{"compound": "In3GaP2As2", "space_group": "Cm", "system": "+3% biaxial strain in the (001) plane", "method": "PET-OMAD-S (machine-learned potential)", "atomic volume [A^3/atom]": 26.2}
{"compound": "Li2NiIn", "space_group": "F-43m", "system": "-2.4% biaxial strain in the (111) plane", "method": "DFT-LDA", "atomic volume [A^3/atom]": 13.3}
{"compound": "MoSb2", "space_group": "Pnnm", "system": "-0.8% biaxial strain in the (001) plane", "method": "DFT (PBEsol)", "atomic volume [A^3/atom]": 22.6}
{"compound": "SnSi3O8", "space_group": "C2", "method": "LDA+U", "atomic volume [A^3/atom]": 12.6}
{"compound": "In2PAs", "space_group": "P-4m2", "system": "+1.2% biaxial strain in the (001) plane", "method": "GFN1-xTB (tight binding)", "atomic volume [A^3/atom]": 27.5}
{"compound": "SnMoSe4", "space_group": "P-6m2", "system": "+0.75% biaxial strain in the (0001) plane", "method": "DFT-LDA", "atomic volume [A^3/atom]": 21.7}
{"compound": "NdNi3C", "space_group": "Pm-3m", "system": "at 6 GPa", "method": "DFT (PBEsol)", "atomic volume [A^3/atom]": 12.1}
{"compound": "AgIn", "space_group": "C2/m", "system": "-3.6% biaxial strain in the (001) plane", "method": "DFT (PBEsol)", "atomic volume [A^3/atom]": 19.3}